DFT results

* Pd3Ni3Ag2Sn4 (space group P2/m, #10), neutral vacant Ni site (Vac(Ni)) (11-fold site), 24-atom supercell: r2SCAN density of states within about 0.4 eV of the Fermi level 0.366 states/eV per atom
* IrSn2 (space group Fm-3m, #225), Mn on the Sn site (Mn(Sn)), 1 out of 16: HSE12 density of states within about 0.4 eV of the Fermi level 0.365 states/eV per atom, spin polarisation near the Fermi level 5.82 %, net spin moment of the cell 3.999 μB, largest spin moment on one atom 4.513 μB
* V2Mn3Ru3 (space group R3m, #160): PBEsol density of states within about 0.4 eV of the Fermi level 0.870 states/eV per atom, spin polarisation near the Fermi level 52.76 %, largest spin moment on one atom 2.988 μB
* In5GaP2Sb4 (space group P1): PBEsol density of states within about 0.4 eV of the Fermi level 0.066 states/eV per atom
* Nb4InGaB2 (space group P-6m2, #187), neutral vacant B site (Vac(B)), 32-atom supercell: MS1 density of states within about 0.4 eV of the Fermi level 0.456 states/eV per atom
* Ag8InGaSn2Sb4 (space group Fmm2): PBEsol density of states within about 0.4 eV of the Fermi level 0.341 states/eV per atom
* BaSrLaO3 (space group C2/c, #15): TM density of states within about 0.4 eV of the Fermi level 0.268 states/eV per atom
* HfZrTaSe6 (space group P3m1, #156), Nb on the Ta site (Nb(Ta)), 1 out of 4: rev-vdW-DF2 density of states within about 0.4 eV of the Fermi level 0.293 states/eV per atom
* HfMoCr4 (space group F-43m, #216), Zr on the Hf site (Zr(Hf)), 1 out of 4: r2SCAN density of states within about 0.4 eV of the Fermi level 0.994 states/eV per atom
* Cr3NbTi2N6 (space group P3m1, #156): PBEsol density of states within about 0.4 eV of the Fermi level 0.525 states/eV per atom, spin polarisation near the Fermi level 24.65 %, largest spin moment on one atom 2.073 μB
* Sn3Ge2 (space group Cm): HSE03 density of states within about 0.4 eV of the Fermi level 0.393 states/eV per atom
* Ta4Nb5W (space group Amm2, #38): r2SCAN+SOC density of states within about 0.4 eV of the Fermi level 1.240 states/eV per atom
* BaPtSn3 (space group I4mm, #107), neutral vacant Pt site (Vac(Pt)), 25-atom supercell: PBEsol density of states within about 0.4 eV of the Fermi level 0.370 states/eV per atom
* Ru6Cu2IrCo6 (space group Cm, #8): PBEsol (remark: not the ground state) density of states within about 0.4 eV of the Fermi level 1.341 states/eV per atom, spin polarisation near the Fermi level -12.22 %, largest spin moment on one atom 1.349 μB, energy of mixing from Ru2IrCo2 and Ru2CuCo2 in the R3m structure 24.27 meV/atom
* ZrNi2Si2 (space group P4/nmm): PBEsol density of states within about 0.4 eV of the Fermi level 0.478 states/eV per atom
* W2Mo (space group C2/m, #12), Ta on the W site (Ta(W)) (next to 6 Mo and 2 W), 1 out of 16: r2SCAN density of states within about 0.4 eV of the Fermi level 0.441 states/eV per atom
* V12Al3Sn (space group Fm-3, #202): OFR2 density of states within about 0.4 eV of the Fermi level 1.372 states/eV per atom
* Ag2Sn (space group C2/m, #12): HSE06 density of states within about 0.4 eV of the Fermi level 0.287 states/eV per atom
* Ba4Pd3Cu (space group Pmm2, #25), Au on the Pd site (Au(Pd)) (site 1 of 3), 1 out of 12: BEEF-vdW density of states within about 0.4 eV of the Fermi level 0.534 states/eV per atom
* CoGa5 (space group I4/mcm), neutral Co vacancy, 24-atom cell: r2SCAN+rVV10 density of states within about 0.4 eV of the Fermi level 0.328 states/eV per atom
* cubic Laves phase TiCr2, Hf on the Cr site (Hf(Cr)), 1 out of 16: SG4 density of states within about 0.4 eV of the Fermi level 0.810 states/eV per atom
* InCr4NiSe8 (space group I-4m2), As substituting for Se (next to 3 Cr and 1 Ni), 1 in 16: OFR2 (remark: doubtful) density of states within about 0.4 eV of the Fermi level 0.367 states/eV per atom, spin polarisation near the Fermi level 67.19 %, net spin moment of the cell 21.01 μB, largest spin moment on one atom 2.989 μB
* TaTi3V4Si4 (space group I4mm, #107): r2SCAN density of states within about 0.4 eV of the Fermi level 0.477 states/eV per atom
* Pd12AuIn3 (space group P4/mmm, #123), neutral vacant In site (Vac(In)) (site 1 of 2), 32-atom supercell: LDA density of states within about 0.4 eV of the Fermi level 0.942 states/eV per atom
* VS (space group P-6m2): r2SCAN density of states within about 0.4 eV of the Fermi level 0.690 states/eV per atom
* Sc6BiO12 (space group R-3, #148): HISS density of states within about 0.4 eV of the Fermi level 0.432 states/eV per atom
* A15 Nb3In, Sc on the Nb site (Sc(Nb)), 1 out of 24: HSE12s density of states within about 0.4 eV of the Fermi level 0.914 states/eV per atom
* TaGe2 (space group P3_112, #151), neutral vacant Ta site (Vac(Ta)), 27-atom supercell: PBEsol density of states within about 0.4 eV of the Fermi level 0.331 states/eV per atom
* ZrTaCo4 (space group F-43m), Al substituting for Co, 1 in 16: HISS density of states within about 0.4 eV of the Fermi level 0.390 states/eV per atom, spin polarisation near the Fermi level 52.19 %, net spin moment of the cell 18.01 μB, largest spin moment on one atom 1.839 μB
* Pd12Ag3Ge (space group P4/mmm, #123), neutral Ge on the Pd site (Ge(Pd)) (site 2 of 5), 32-atom supercell: SOGGA11 density of states within about 0.4 eV of the Fermi level 0.807 states/eV per atom
* V5Al (space group C2/m, #12), Nb on the vanadium site (Nb(V)) (site 1 of 3), 1 out of 20: HSE12 density of states within about 0.4 eV of the Fermi level 0.499 states/eV per atom
* Hf6FeTe2 (space group P31m, #157): HSE06 density of states within about 0.4 eV of the Fermi level 0.428 states/eV per atom